Simulation summary

## orthorhombic BiZn2VO6 (Pnma, No. 62)
r²SCAN+rVV10 results
rigidity modulus: 39 GPa
modulus of elasticity: 104 GPa

## trigonal Bi2In4S9 (P-3c1, No. 165)
phonons at Γ and the response to a field (r²SCAN) results
static dielectric constant εs (AMSET input): 26.3
effective PO phonon energy ħω_PO: 33 meV

## hexagonal Ru2B3 (P6_3/mmc, No. 194), (11-22) facet
r2SCAN results
workfunction: 4.69 eV

## orthorhombic Ba5Ga6O14 (Cmc2_1, No. 36)
r2SCAN results
optical dielectric constant: 3.44

## monoclinic Ni2PdSi4 (C2/m, No. 12), spin-orbit: if heavy
r2SCAN results
logarithmic average phonon frequency ω_log in r2SCAN, including any spin-orbit correction: 22.1 meV
λep⟨(ħω)²⟩ in r²SCAN, including any correction for spin–orbit coupling: 239 meV²

## NaLi2ErI6 (C2)
r²SCAN+rVV10 results
K0: 15 GPa

## monoclinic Hf5TaC6 (C2/m, No. 12)
r2SCAN results
unscreened plasma frequency ωp from the r²SCAN functional: 4.75 eV
r2SCAN square-wire resistivity ρ (w = 8 nm, T = 300 K): 37.7 uOhm cm
phonon-limited resistivity at 77 K from the Ziman formula (r2SCAN): 1.36 uOhm cm
Drude transport lifetime τtr at T = 300 K: 15.4 fs
r2SCAN relative temperature coefficient of the electron-phonon resistivity, d(ln ρ)/dT, at 300 K: 0.487 % per K
r2SCAN electrical resistivity anisotropy ratio (max/min): 1.08

## tetragonal V2B (I4/m, No. 87)
phonons alone in r²SCAN, at 300 K results
electron mean free path λ at 300 K (r2SCAN, with any SOC correction): 5.2 nm
intrinsic (phonon-limited) resistivity ρ at 300 K: 22.70 uOhm cm

## Rb2TiTeS2 (Cmcm)
r²SCAN+rVV10 results
net magnetic moment μ: 0.00 μB/atom

## chalcopyrite CuGaTe2
HSE06 with spin-orbit coupling results
calculated E_gap: 1.07 eV
experiment: band gap 1.24 eV (300 K, p-type)

## Zn2SnGeN4 (Pmn21)
HSE06 results
calculated minimum direct band gap: 1.98 eV
D_calc: 6.36 g/cc
ΔE vs. competing phases: 25 meV per atom

## tetragonal BiOCl (P4/nmm), carriers: electrons, per-atom: 0.1
r2SCAN results
SC transition temperature (r2SCAN, electron-doped, 0.1 e⁻/atom): 5.1 K
Tc (anisotropic, r2SCAN, 0.1 e⁻/atom doping): 5.7 K
r2SCAN electron-phonon coupling constant λ at a doping of 0.1 electrons per atom: 0.61
logarithmic average phonon frequency ω_log at a doping of 0.1 electrons per atom in r2SCAN: 20.2 meV